monoclinic Fr4Mg2Se3S [Cm, #8] by PBEsol → mean electron effective mass 0.21 electron masses
orthorhombic MgHg2S3 [Imm2, #44] by r2SCAN-L → mean electron effective mass 0.12 electron masses
monoclinic K2Fe2AlGaH12 [C2, #5] by r2SCAN → mean electron effective mass 1.37 electron masses
Mg4SiGeO8 [F-43m] by mTASK → mean electron effective mass 0.41 electron masses
monoclinic Mg3Se2Te [Cc, #9] by LDA → mean electron effective mass 0.17 electron masses
Mg4SeTe3 [Amm2] by LDA → mean electron effective mass 0.19 electron masses
monoclinic CaSe2O5 [C2/c, #15] by HSE06 → mean electron effective mass 2.58 electron masses
wurtzite AlAs [P6_3mc, #186] by r2SCAN (remark: doubtful) → mean electron effective mass 0.31 electron masses [measured: AlAs (zinc blende, F-43m): electron mass 0.71 m_e (density-of-states)]